First-principles data

r²SCAN run on Ga4TiO8 (Cmce), no spin finished: formation energy = -2.32 eV per atom
r²SCAN run on Ag2BeSiS4 (I-4, tetragonal) finished: density = 4.14 g/cm³, energy above competing phases = -3 meV/atom, cohesive energy = 3.90 eV/atom
r²SCAN run on zircon-type neodymium chromate(V) (remark: 4f moments left out) finished: magnetic moment = 0.00 μB per atom
r²SCAN run on La2Co(1 0 -1) slab (C2/m, monoclinic), spin-unpolarized finished: surface energy = 0.70 J/m²
r2SCAN+rVV10 run on Zr3AlN (Cmcm, orthorhombic) finished: density = 6.01 g/cm³, energy above competing phases = -42 meV/atom, cohesive energy = 6.42 eV/atom, states at Fermi level = 0.51 per eV per atom
r²SCAN run on Y3U2Ru4 (C2/m, monoclinic) finished: formation energy = -0.27 eV per atom
r²SCAN run on LiIr4Al3 (Im-3m, cubic) finished: root-mean-square Fermi velocity = 9.31 10⁵ m/s, plasma frequency along a = 6.73 eV, plasma frequency along b = 6.73 eV, plasma frequency along c = 6.73 eV
r²SCAN run on Zr4BN3 (Cmcm), (101) surface finished: work function = 2.61 eV
r²SCAN run on YSi2 (Cmcm) finished: mean energy of a set of vacancies = 0.86 eV
r²SCAN run on Cd8InAl7Sb8Te8(1 3 -4) slab (P1, triclinic) (remark: may be polar) finished: surface energy = 0.47 J/m²
G₀W₀@r2SCAN (with r2SCAN's spin-orbit coupling added) run on MgCdSi2As4 (I-4, tetragonal) finished: calculated least direct gap by G0W0 with spin-orbit coupling = 2.07 eV, calculated excess of the least direct gap over the band gap by G0W0 with spin-orbit coupling = 0.03 eV
r2SCAN+rVV10 run on LiCdBi (Pnma, orthorhombic), spin-unpolarized finished: volume = 25.2 Å³ per atom
r²SCAN run on kappa-phase Hf9W4B(0001) slab finished: surface energy = 2.70 J/m²
r²SCAN run on Y36Ir12CO11 (P2/m, monoclinic), spin-unpolarized finished: formation energy = -1.59 eV per atom
r²SCAN run on CeCu2In (Fm-3m) (remark: the magnetic order is undecided) finished: largest atomic moment = 0.79 μB, magnetisation = 0.13 T, size of the spin polarisation at Fermi level = 63 %, lead of parallel spins over the best other order = 0.0 meV per magnetic atom; vs measured: ordered moment 0.1 μB (for Ce)
r²SCAN run on Tb2Ni2Zn(0 1 3) slab (Immm, orthorhombic), spin-unpolarized finished: work function = 3.20 eV